crystal & space group & case & theory & surface energy γ [J m⁻²] \\
\hline
RbFe$_{2}$Bi$_{2}$(101) surface & I4/mmm & 10.5 Å film & PBEsol & 0.6 \\